DFT results

## AuNi$_{2}$Pt$_{3}$ [P4/mmm, no. 123]
PBEsol+DMFT results
largest long-lived d-shell local moment in the paramagnetic state: 0.353 μ_B
largest equal-time local magnetic moment of any d shell: 1.062 μ_B
quasiparticle mass enhancement: 1.537

## AlSc$_{2}$N [P6$_{3}$/mmc, no. 194], C$_{N}$, x_C = 25%
WC results
density of states N(E) averaged over approximately E$_{F}$ ± 0.4 eV: 0.597 states/eV per atom